| Formula | Space group | Case | Theory | Result |
|---|---|---|---|---|
| monoclinic Cd<sub>2</sub>Mg<sub>2</sub>Te<sub>3</sub>Se | C2 | -1.5% (001) biaxial strain, out-of-plane dimension fixed | HSE06@PBE | theoretical smallest direct gap 2.278 eV |
| orthorhombic W<sub>2</sub>MoO<sub>9</sub> | Cmmm | +3% uniaxial deformation along [001] | DFT (r2SCAN) | energy relative to the unstrained cell 22.12 meV/atom; uniaxial stress, positive in tension 15.11 GPa |
| rhombohedral GaScO<sub>3</sub> | R-3 | cell parameters taken from InGaO<sub>3</sub> | DFT-PBE | mean distance to the nearest neighbour 2.028 Å; mean distance from the Sc site to its 6 nearest neighbours 2.176 Å |
| fluorite ZrO<sub>2</sub> | - | - | DFT-PBE | lowest optical phonon at the zone centre (negative if imaginary) 218.8 cm⁻¹ |